crystal; case; method; remark; net growth per cycle of ruthenium at a deposition temperature of 400 °C [atoms/nm²]
thermal ALD of ruthenium films on Ru(0001) from RuH2(PF3)4, with O3 as the second reactant; doses: 10 Pa for 2 s then 100 Pa for 10 s, with 5 s purges; a mean-field microkinetic model on optB88-vdW//rev-vdW-DF2 (worse than guessing on published processes); "this model missed its lab check; no growth of Ru, with solid RuO2 favoured; that may be false, as this functional puts deposition too far uphill"; 0.022